{"compound": "tetradymite-type Te2Bi2Se", "space_group": "R-3m", "method": "rev-vdW-DF2", "volume [Å³ per atom]": 32.8}
{"compound": "Ga3AlAsSb3", "space_group": "Pmm2", "method": "vdW-DF3-opt2", "volume [Å³ per atom]": 27.6}
{"compound": "Au2AgSn2", "space_group": "P-3m1", "system": "with the lattice vectors of Pd2AgSn2", "method": "r²SCAN", "Drude plasma energy (mean over directions) [eV]": 7.344, "Drude plasma energy (in the basal plane) [eV]": 6.523, "Drude plasma energy (along c) [eV]": 8.759, "resistivity times mean free path, ρλ (mean over directions) [10⁻¹⁶ Ω m²]": 11.01, "resistivity times mean free path, ρλ (in the basal plane) [10⁻¹⁶ Ω m²]": 13.11, "resistivity times mean free path, ρλ (along c) [10⁻¹⁶ Ω m²]": 8.345}
{"compound": "SnSiC", "space_group": "P-3m1", "method": "HSE12s", "bulk modulus [GPa]": 111}